1. amorphous gallium-zinc oxide (1:1 Ga:Zn), O atom (bonded to 1 Ga and 2 Zn; 3.11 Å from the defect) at interstitial H (charge -1; as a hydroxyl; nearest metals Zn at 2.4 Å, Ga at 2.5 Å, Ga at 2.6 Å, Zn at 2.6 Å and Ga at 2.9 Å): LAK on r²SCAN geometries (remark: such values missed their lab check; a learned potential made the glass; metals trap two of the electrons; the sign means little, as η is near 1) ¹⁷O QCC (C_Q) 3.93 MHz
2. amorphous indium-gallium oxide (1:5 In:Ga), O atom (bonded to 3 Ga; 2.53 Å from the defect) at an O vacancy holding two H (charge 0; as two H on metals; the missing O was bonded to 3 Ga; nearest metals Ga at 2.0 Å, Ga at 2.1 Å, Ga at 2.5 Å, Ga at 3.4 Å and In at 3.5 Å): r2SCAN (remark: such values missed their lab check; a learned potential made the glass) ¹⁷O QCC (C_Q) 6.20 MHz, quadrupolar asymmetry 0.52
3. amorphous indium-gallium oxide (1:2 In:Ga), O atom (bonded to 3 Ga at 1.83 to 2.25 Å), defect-free, quenched sample 3: r²SCAN with semicore states (remark: such values missed their lab check; a learned potential made the glass) ¹⁷O QCC (C_Q) 5.06 MHz